1. mercuric telluride (space group P3221, No. 154), at 0.5 GPa: DFT (PBEsol) lowest zone-centre optic mode frequency (negative when imaginary) 22.47 1/cm
2. antifluorite potassium hexachloroplatinate(IV) (space group Fm-3m, No. 225): GW (G0W0@PBE) calculated band-gap energy 4.01 eV
3. TiCrRu2N2 (space group P4mm, No. 99): PET-OMat-S (machine-learned potential) lowest zone-centre optic mode frequency (negative when imaginary) -208.5 1/cm
4. BaSrHf2O6 (space group P4/mmm, No. 123), at 4.5 GPa: hybrid DFT (HSE06) (remark: doubtful: the pseudopotential, basis or grid may have caused an error) calculated band-gap energy 4.91 eV
5. GeSiS4 (space group I-4, No. 82): DFT (PBE) harmonic mean of the directional hole effective masses 1.320 m_e
6. TiTaNbC3 (space group P-3m1, No. 164), at 2 GPa: DFT (PBEsol) near-Fermi-level density of states (DOS, window half-width ≈ 0.4 eV) 0.313 states/eV per atom
7. Ga4PSb3 (space group Pmm2, No. 25): PBEsol+D3(BJ) (remark: doubtful: it includes the strain energy of another functional's geometry) formation enthalpy -0.11 eV per atom
8. C15 ThRu2: DFT (r2SCAN) Poisson's ratio νH in the Hill approximation 0.476, longitudinal acoustic velocity (polycrystalline average) 3.871 km/s, polycrystalline transverse sound velocity 0.822 km/s, Debye temperature from elastic constants 105.6 K
9. Mn2CoNi (space group Pmmm, No. 47), -1.2% biaxial strain in the (010) plane: DFT (PBE) net spin moment 0.00 μB per atom
10. Li3La (space group Pm-3m, No. 221): WC calculated band-gap energy 0.00 eV
11. antifluorite potassium selenide (space group Fm-3m, No. 225): GW (G0W0@PBE) calculated band-gap energy 3.94 eV
12. Ti4S5TeSe2 (space group Cm, No. 8): DFT (PBEsol) formation enthalpy -1.20 eV per atom
13. InAl (space group R-3m, No. 166): DFT (r2SCAN) near-Fermi-level density of states (DOS, window half-width ≈ 0.2 eV) 0.403 states/eV per atom, ⟨vF⟩ 14.70 10⁵ m/s
14. Pb2HfSnO6 (space group Pmm2, No. 25), -1% biaxial strain in the (010) plane: DFT (r2SCAN) E_strained − E_unstrained 2.639 meV/atom, average of the two in-plane principal stresses (tension taken as positive) -2.821 GPa
15. Hf2CoNi2Si4 (space group Imm2, No. 44): PET-OMat-S (machine-learned potential) (remark: without LO-TO splitting) maximum zone-center phonon frequency (no LO-TO splitting) 413 1/cm
16. Zn3PbTe4 (space group P63mc, No. 186): DFT (r2SCAN) calculated band-gap energy 0.68 eV
17. Li5PS4Cl2 (space group Amm2, No. 38), +0.75% uniaxial strain along [010]: DFT (r2SCAN) volume per atom 18.5 Å3/atom
18. InAl2N3 (space group Cm): PBE0@PBE calculated direct band gap 3.465 eV
19. rutile magnesium fluoride (space group P42/mnm, No. 136), -0.5% biaxial strain in the (001) plane: HSE06@PBE calculated direct band gap 9.381 eV; vs experimental value: unstrained MgF2 (P42/mnm): band gap 12.0 eV
20. In3GaSe4 (space group P3m1): r2SCAN+D3(BJ) (remark: without LO-TO splitting) maximum zone-center phonon frequency (no LO-TO splitting) 267 1/cm
21. HfZrTi2O8 (space group Pm, No. 6), +2% uniaxial strain along [001], other dimensions held: RPBE (remark: doubtful) harmonic mean of the directional hole effective masses 2.857 m_e
22. TlSe-type thallium indium disulfide, +3% shear strain between [001] and [100]: DFT (r2SCAN) E_strained − E_unstrained 0.694 meV/atom, tangential stress 0.301 GPa
23. ScInSiGeO7 (space group P1): DFT (r2SCAN) calculated direct band gap 4.027 eV
24. TaNb3Se8 (space group P2/m, No. 10), +0.75% uniaxial strain along [100]: DFT (PBEsol) near-Fermi-level density of states (DOS, window half-width ≈ 0.4 eV) 0.642 states/eV per atom